[harmonic transition-state theory on rev-vdW-DF2] formation of CH₂OH* and H* from CH₃OH* on the Mo(321) slab with Cp preadsorbed at a surface density of 2.4 nm⁻², A = 1.67 nm² (remark: this method missed its lab check on clean surfaces' barriers; the layer has a lower arrangement that the search missed; any barrier to entering the layer is left out): log10 of the reaction probability per collision from the gas (300 °C, if the layer doesn't block it) = -4.5
[optB88-vdW//rev-vdW-DF2] the reaction IrCl(CO)3* → IrCl(CO)2* + CO* on Ir(111) precovered with 21.3 B per nm², 1.03 nm² cell (remark: the same calculation in rev-vdW-DF2 missed its lab check on clean surfaces' barriers; the barrier may be too high, as the path starts above the reactants' lowest state; the search may have missed a lower arrangement of the layer): energy of the transition state relative to the gas-phase reactant = -1.42 eV, energy of the transition state less that on the clean surface, both relative to the gas = 1.79 eV
[r2SCAN] amorphous Ga-Zn oxide (Ga:Zn = 1:1), O atom (neighbours Ga at 1.79 Å (which has 4 O), Ga at 1.84 Å (4 O), Zn at 2.00 Å (5 O); 3.18 Å from the defect) at an O vacancy holding one H (charge +1; as H on metal; the missing O was bonded to 2 Ga and 1 Zn; nearest metals Ga at 1.8 Å, Zn at 2.1 Å, Ga at 2.8 Å, Zn at 2.9 Å and Ga at 3.2 Å) (remark: not checked against measurements; a learned potential made the glass; without the cell's charged background, about 0.2 eV higher per unit of positive charge; with the core hole its sign may differ): initial-state O 1s binding-energy shift (relative to its element's mean in the defect-free film) = 0.43 eV, initial-state O 1s binding-energy shift (relative to the same atom without the defect) = 0.27 eV
[rev-vdW-DF2] adsorbate-free rutile-type TiO₂(110), ordered monolayer of the sulfonic acid C8H18O3S (R-SO3H → RSO3* + H*, R = octyl, H* on a surface anion), molecules packed at 5.23 per nm², 2 to a cell (remark: this kind of calculation missed its lab check; sensitive to the slab's thickness; not every molecule is bonded to the surface; protons moved, so the layer isn't quite the equation's product): monolayer thickness (from the uncoated surface's top atom to the molecules', not counting H) = 12.2 Å
[LC-ωPBE-D3(BJ)/SMD//B3LYP-D4] aqueous oxidation of the Si-Si bond of SiH3-SiH3 (a cluster model of silicon) by H2O2 with HCl, 3 additional explicit water molecules, 1 M preassociated etchant, stepwise oxidation (remark: this method missed its lab check; the vibrations don't confirm a saddle): Gibbs energy of the first transition state relative to the separated reactants (Si-O forms, 25 °C) = 139.9 kJ/mol
[r²SCAN+rVV10] hydroxylated monoclinic HfO2(001), with 7.6 bridging OH per nm², N atom (in C12H29N3Ta; bonded to 2 C and Ta) of the adsorbed product of the step O-H* + Ta(NtBu)(NEt2)3 → O-Ta(NtBu)(NEt2)2* + HNEt2, coverage 0.95 per nm² (remark: the product may have lower forms): shortest bond length N-C = 1.46 Å, longest bond length N-C = 1.47 Å, bond length N-Ta = 2.01 Å, height above the adsorbate-free surface's top heavy atom = 2.6 Å
[r²SCAN+rVV10] Si(111), with one OH on each top Si atom, etch step (*Si)3Si(OH) + H2O(g) + H2O(g) → (*Si)2Si(OH)2 + *SiH + H2O(g) (H2O breaking the Si-Si back bond, with a second H2O as the proton's relay), 1.15 nm² cell (remark: this method missed its lab check on barriers; a barrierless path may exist; a higher saddle may lie on the way; the saddle covers only a later part of the step): activation barrier (from the adsorbed state) = 2.41 eV, transition-state energy (relative to the separated reactants) = 0.66 eV
[r²SCAN+rVV10//rev-vdW-DF2] N(CH3)2 adsorbed on Co/Si-terminated CoSi2(110) (remark: the same calculation in rev-vdW-DF2 missed its lab check): formation energy (against CH4(g), NH3(g) and H2(g)) = 0.74 eV
[HISS] interstitial oxygen near the interface between Si₂N₂O and Si(001), Δz = 0.3 Å into Si from interface 2, 2 Si bonded in the 0 state, 2 Si in the -2 state (remark: one site in one model; a metastable level in HSE06; its rebonding leaves an atom further out short of a bond; the defect moves or rebonds away from this site; the same calculation in HSE06 missed its lab check): transition level above valence band of Si (-1/-2) = 0.75 eV
[r²SCAN ΔSCF on r²SCAN+rVV10 geometries] clean NiSi(010) surface (indexed in Pnma with b as the shortest axis), C atom (bonded to H and 2 C; one of 2 alike) of intact adsorbed RuCp2, adsorbed at a surface density of 0.89 × 10¹⁴ per cm² (remark: its lab check passed, but had no case like this; the thin slab distorts; the surface is metastable, as it has a lower form; partly dissociated, with a bond stretched by over 18%): core-level C 1s binding energy (from the Fermi level, calibrated to one measured line) = 284.21 eV
[PBEsol] Ag cluster with 4 atoms on Rh(111), energetically best mounded or standing shape: shortest Ag-Ag distance within the cluster = 2.70 Å, shortest distance to a surface Rh atom = 2.69 Å, net Bader charge on the cluster = 0.24 e, net Hirshfeld spin moment on the cluster = 0.0 μB, adhesion energy against the free cluster frozen in this shape (positive if bound) = 6.88 eV
[r²SCAN+rVV10] InGaZnO₄ (amorphous, surface OH: 6.9 nm⁻²), band of the O-H stretch of OH bonded to Ga (one mode per cell) at the reacting site before the step O-Si(SiCl3)Cl2* + H2O → O-Si(SiCl3)Cl(OH)* + HCl (earlier: Si2Cl6 binds at O-H and loses Cl as HCl; SiCl3 = trichlorosilyl), simulation cell of 1.2 nm² (remark: not checked against measurements; one small patch, and a learned potential made the glass): infrared intensity (per cell, field normal to the surface) = 3.8 km/mol
[r²SCAN with HSE06 band edges] Al7BN8 (space group Cm), Ca on Al's site, an ordered alloy, on the 4b site with 4 N neighbours at a mean 1.90 Å, in the growth that favours it most, with chemical potentials relative to the elements of -1.53 eV for Ca and -2.23 eV for Al (remark: a lower state may be missing; the host itself is unstable; the chemical potentials are unsure; not converged with the cell's size; not checked against measurements): formation energy with Fermi level at valence band top (charge -1) = 4.86 eV, formation energy with Fermi level in mid gap = 2.32 eV
[r²SCAN on r²SCAN+rVV10 geometries] ZrSiO₄ in the amorphous state, one N2 molecule, at one cell's bottleneck, in a ring of 2 Zr, 3 Si and 5 O atoms, centred 1.85 Å from the nearest atom of the undisturbed glass, closest contact N to O 2.26 Å (remark: not checked against measurements; a learned potential made the glass): barrier to permeation (highest point of the easiest path through the glass, relative to the free gas) = 3.08 eV, barrier to diffusion (highest point of the easiest path through the glass, relative to the lowest site) = 2.48 eV
[HSE06-D3(BJ)//r²SCAN+rVV10 with a ωB97M-V cluster correction] hydroxylated α-cristobalite SiO₂(101) (single silanols, 4.9 OH/nm²), reaction O-H* + GeCl4 + pyridine → O-GeCl3* + pyridine·HCl (first ligand exchange), simulation cell of area 1.63 nm² (remark: r2SCAN+rVV10 missed its lab check on barriers): activation barrier (from the adsorbed state) = 0.49 eV, transition-state energy (relative to the separated reactants) = -0.88 eV, reverse barrier (from an intermediate) = 0.93 eV, overall barrier (largest rise from any state to a later one, desorption included) = 1.48 eV
[LAK on r²SCAN geometries] amorphous In-Ga-Zn oxide (In:Ga:Zn = 2:3:1), O atom (bonded to 2 Ga and 1 Zn; 3.32 Å from the defect) at an O vacancy holding one H (charge +1; as H on metal; the missing O was bonded to 1 In, 2 Ga and 1 Zn; nearest metals Ga at 1.8 Å, Zn at 2.2 Å, In at 2.4 Å, Ga at 3.1 Å and Zn at 3.5 Å) (remark: such values missed their lab check; a learned potential made the glass; includes a lasting rearrangement of the glass): quadrupole coupling C_Q of ¹⁷O = 5.84 MHz